Simulation summary

[r²SCAN+SOC] PbSnS2 (C2/m), (010) surface, 8.2 Å film (remark: doubtful: the cells may differ in a second way, such as a distortion that only some of them made, so their differences needn't come from the stated change): ionization energy = 4.68 eV
[r²SCAN+rVV10] InCrO3 (Pnma), (100) surface, 8.0 Å film (remark: not the ground state): ionization energy = 5.26 eV
[r²SCAN] RbO4Br (100) (Pnma), film thickness 9.4 Å: ionization energy = 7.33 eV
[r²SCAN+rVV10] AgCoCl3 (Cmc21), sheet, 1 layer (remark: not the ground state): ionization energy = 6.65 eV
[r²SCAN] RbMgCrBr6, (11-20) film, about 10 Å thick, with I for the outermost Br: ionization energy = 6.47 eV
[r²SCAN+D3(BJ)-ATM] Hf3S2SeTe3 (Cm), free-standing 2D crystal, 1L nanosheet: ionization energy = 4.88 eV
[MVS] Ga3TeSeS, free-standing 2D crystal (remark: doubtful): ionization energy = 5.91 eV
[N12-SX] NaAcTe2 (11-20) (R-3m), film thickness 9.4 Å: ionization energy = 4.76 eV
[HSE06] NiV2O6 (nickel metavanadate) (Amm2), (010)-oriented surface, film thickness 8.0 Å: ionization energy = 8.13 eV
[PBEsol] LaCu2F6 (010) (C2/m), film thickness 8.1 Å: ionization energy = 5.29 eV
[LDA] RbIO3 (rubidium iodate) (Pmn21), (110)-oriented surface, film thickness 10.9 Å: ionization energy = 6.02 eV
[sX-LDA] CsBr2 (I4/mmm), (110) surface, 13.8 Å film: ionization energy = 6.40 eV
[LDA] In2TeSe (P-3m1), sheet, 2 layers: ionization energy = 5.65 eV
[HSE06] Rb2IrO2F4 (C2/m), (110) surface, 20.7 Å film: ionization energy = 5.36 eV
[r²SCAN] AgHS (Ama2), (110) surface, 8.6 Å film: ionization energy = 5.60 eV
[HSE06] Cd2Hg2STe3 (R3m), (11-20) surface, 6.7 Å film: ionization energy = 5.69 eV
[rVV10] Bi3Sb3S4Te5 (P1), free-standing 2D crystal, number of layers: 2 (remark: doubtful): ionization energy = 4.91 eV
[PBEsol] ordered Mg0.25Cd0.5Hg0.25Te (11-20) (P3m1), film thickness 4.6 Å: ionization energy = 5.56 eV
[HSE06] ordered Mg0.25Cd0.75S0.75Se0.25 (010) (Cm), film thickness 8.3 Å: ionization energy = 6.67 eV
[PBEsol] Y2O3 (yttrium oxide), film with its surfaces parallel to the (001) planes, roughly 13 Å in thickness, outermost Y sites occupied by Sc: ionization energy = 5.39 eV
[HISS] AcTlI, free-standing 2D crystal: ionization energy = 4.13 eV
[mTASK] ThIrBi (110) (F-43m), film thickness 4.8 Å: ionization energy = 2.82 eV
[HSE06] ordered Hg0.4Zn0.6Se0.6Te0.4 (11-20) (R3m), film thickness 6.3 Å: ionization energy = 5.83 eV
[optB88-vdW] AlCl3 (aluminum chloride) (R-3), free-standing 2D crystal, number of layers: 2: ionization energy = 8.21 eV